Calculated properties

formula  symmetry  system  method  result
Ag3Cu3SnSb  Pmm2, no. 25  -  r2SCAN+D3(BJ)  theoretical VBM–CBM gap 0.00 eV
ordered Mg0.75Zn0.25O  Pmmm, no. 47  -1% uniaxial strain along [100]  rigid-ion Morse (force field)  cell volume per atom 9.4 Å³/atom